Simulation summary

CCr2Ga MAX phase in P63/mmc, #194 was studied in LDA, where its density of states within about 0.4 eV of the Fermi level equals 0.885 states/eV per atom.
Bi_Pt in a sheet of PtSe2 (dopant: Bi, 8.33%) was studied in GFN1-xTB (tight binding), where its density of states within about 0.4 eV of the Fermi level equals 0.177 states/eV per atom.
Sn_P in trigonal Ga4N3P in P3m1, #156 (1 out of 4) was studied in r2SCAN, where its density of states within about 0.4 eV of the Fermi level equals 0.118 states/eV per atom.
Sb_Sn in orthorhombic Ag3Sn (dopant: Sb, 25%) was studied in PBEsol, where its density of states within about 0.4 eV of the Fermi level equals 0.252 states/eV per atom.